First-principles data

LAK run on Fe4 Ga1 Os2 Sn1 [No. 38], +2.4% biaxial strain in the (010) plane finished: density of states N(E) averaged over approximately E_F ± 0.2 eV = 0.425 states/eV per atom, spin polarization near E_F = -27.29 %, max. atomic spin moment m_s = 2.962 μ_B
r2SCAN run on Fe2 Ni1 [No. 71] (remark: doubtful: it relaxed to a cell whose proportions differ from the given one's by over 8%) finished: density of states N(E) averaged over approximately E_F ± 0.2 eV = 0.550 states/eV per atom, ⟨v_F⟩ = 4.483 10⁵ m/s, spin polarization near E_F = -54.02 %, max. atomic spin moment m_s = 2.911 μ_B